Formula & Theory & Remark & low-frequency dielectric constant \\
\hline
amorphous La61Hf39 oxide & r²SCAN & a learned potential made the glass & 22.4 \\
amorphous Si62B31Y7 oxide & r²SCAN & a learned potential made the glass & 4.30 \\